We ran r2SCAN+rVV10 on bismuth(III) telluride (R3m) and found that its barycentre of the filled part of the Te 5p band referenced to the valence band edge Ev is -2.33 eV.